Formula; System; Functional; Remark; Binding energy Eb of the nitrogen 1s level with respect to the vacuum level of the surface without adsorbates (calibrated to one measured line) [eV]; N 1s binding energy shift relative to the substrate peak [eV]; N 1s initial-state shift vs. the substrate line [eV]; Final-state term of ΔEB(N 1s) relative to the substrate peak [eV]
clean β-Si3N4(0001) surface; "N atom (bonded to 2 C and Hf, and to Si of the surface; one of 3 alike) of intact adsorbed Hf(NMe2)4, adsorbate coverage of 0.67 per nm²"; r²SCAN ΔSCF on r²SCAN+rVV10 geometries; "its lab check passed, but had no case like this; the surface is metastable, as it has a lower form; partly dissociated, with a bond stretched by over 18%"; 404.65; 2.01; 1.81; 0.20